First-principles data

rev-vdW-DF2 predicts that the reaction of adsorbed HI with adsorbed Cl to give adsorbed HCl and adsorbed I on Rh(111) pre-covered with 6.0 Cl atoms per nm² (periodic surface cell of 1.01 square nanometres) (remark: the barrier may be too low, as DFT didn't follow the whole path; DFT didn't follow the whole path) has an iodine-hydrogen distance in the activated complex (bond being broken) of 1.71 Å, a r(H···Cl) of the newly forming bond in the transition structure of 2.00 Å, an abs(ν_imag) at the TS, rigid slab of 59 cm^-1, a total net Bader charge of the adsorbed species in the TS geometry of -0.17 e and a ΔE_ZPE‡ for the forward reaction of -0.01 eV.